Computed values

1. PmCrWO₆ (P3̄1c): r2SCAN+U mean electron effective mass 3.40 m_e
2. CsBe2H5 (P4132): DFT (r2SCAN) mean electron effective mass 1.60 m_e
3. LaIn₂AlSe₆ (C2/c): r2SCAN+rVV10 mean electron effective mass 0.58 m_e
4. Ta4OTe9I4 (C2/c): r2SCAN+rVV10 mean electron effective mass 2.80 m_e
5. Sr₄CoTiO₈ (Cmmm): r2SCAN+U mean electron effective mass 4.50 m_e
6. YAuS₂ (C2/c): r2SCAN+rVV10 mean electron effective mass 0.37 m_e
7. PmNpO₄ (P4/mbm): DFT (r2SCAN) mean electron effective mass 4.00 m_e
8. CsZnAuS₂ (Cmme): r2SCAN+rVV10 mean electron effective mass 0.49 m_e
9. NaCuRhF₆ (P4₂nm): DFT (r2SCAN) mean electron effective mass 13.00 m_e
10. GdYFe₂O₆ (Pmc2₁): r2SCAN+U mean electron effective mass 4.60 m_e
11. AgSbSe₂ (C2/c): r2SCAN+rVV10 mean electron effective mass 0.52 m_e
12. KCrW2O8 (P-3m1): r2SCAN+U mean electron effective mass 3.20 m_e
13. Sr3GaSb3 (P21/c): r2SCAN+rVV10 mean electron effective mass 0.64 m_e
14. GaSe2 (P1): r2SCAN+rVV10 mean electron effective mass 0.79 m_e
15. Cu₂TeI₄ (I4/m): r2SCAN+rVV10 mean electron effective mass 0.89 m_e
16. TiSi₂O₆ (C2/c): DFT (r2SCAN) mean electron effective mass 12.00 m_e